Calculated properties

low-density a-InGaZnO4 (ρ = 5.24 g/cm³), Ga atom (bonded to 5 O; to 4 O without the defect; 3.39 Å from the defect) at an O vacancy holding two H (charge +2; as one H on metal and a hydroxyl; the missing O was bonded to 2 In and 2 Zn; nearest metals In at 2.0 Å, In at 2.2 Å, Zn at 2.2 Å, Zn at 2.3 Å and Ga at 3.4 Å) / r²SCAN (remark: such values missed their lab check; a learned potential made the glass) / C_Q(⁷¹Ga) 22.6 MHz / electric-field-gradient (EFG) asymmetry η 0.12